Computed values

- unsupported 8-cation-layer (011) slab cleaved from ferroelectric o-ZrO2 (Pca21), polar axis c, at -1.5% biaxial strain, bare: one-shot HSE06 on r²SCAN+rVV10 orbitals and geometries (remark: this method missed its lab check; it may have no barrier to the lower form; only metastable; the k-mesh can miss a band edge) IP (bulk VBM, P⁺ surface) 6.39 eV, depth of the bulk valence band maximum below the vacuum level of the negative polar face 8.17 eV
- isolated slab with 6 metal-atom layers built from bulk P21/c Hf0.5Zr0.5O2 in the (001) orientation, Hf and Zr in alternate planes, 2×1 cell, bare, doped with 1 Si for Hf per 53 Å² cell, dopants in the outermost cation layer at the face with the lower vacuum level before doping: one-shot HSE06 on r²SCAN+rVV10 orbitals and geometries (remark: not checked against measurements; includes a lasting rearrangement of the host; the k-mesh can miss a band edge) ionization energy of the face with the higher pre-doping vacuum level 8.21 eV, ionization energy of the face with the lower pre-doping vacuum level 8.52 eV, χ, face with the higher vacuum level pre-doping 3.22 eV, EA, face with the lower undoped vacuum level 3.53 eV, calculated VBM–CBM gap (counting any surface states) 4.99 eV
- isolated slab with 6 metal-atom layers built from bulk P21/c HfO2 in the (111) orientation, bare, doped with 2 N for O and 1 O vacancy per 49 Å² cell, dopants in the second cation layer: one-shot HSE06 on r²SCAN+rVV10 orbitals and geometries (remark: not checked against measurements; includes a lasting rearrangement of the host; includes a move of the O vacancy to the surface; the k-mesh can miss a band edge) IE (dopant-side face) 6.94 eV, IP (far surface) 7.71 eV, depth of the conduction band minimum below the vacuum level of the face near the dopants 1.94 eV, surface electron affinity on the side of the slab furthest from the dopant atoms 2.72 eV, calculated VBM–CBM gap (counting any surface states) 4.99 eV
- a free-standing (101) film of 6 cation layers cut from tetragonal (P42/nmc) Hf0.5Zr0.5O2, indexed on a 3.6 × 3.6 × 5.2 Å cell, Hf and Zr in alternate planes, bare, doped with 2 Sc for Hf and 1 O vacancy per 45 Å² cell, dopants in the second cation layer: one-shot HSE06 on r²SCAN+rVV10 orbitals and geometries (remark: not checked against measurements; the doped film is only metastable; the k-mesh can miss a band edge) IE (dopant-side face) 6.92 eV, IP (far surface) 7.89 eV, depth of the conduction band minimum below the vacuum level of the face near the dopants 1.44 eV, surface electron affinity on the side of the slab furthest from the dopant atoms 2.42 eV, calculated VBM–CBM gap (counting any surface states) 5.47 eV